Computed values

According to LAK on r2SCAN geometries, a Ga atom (bonded to 4 O at 1.82 to 1.87 Å) (the higher in coupling of 2 such) in amorphous InGaZnO4 of low density (5.24 g/cm³) (defect-free, quenched sample 6) (remark: such values missed their lab check; a learned potential made the glass) has a ⁷¹Ga quadrupole coupling constant (C_Q) of 15.8 MHz.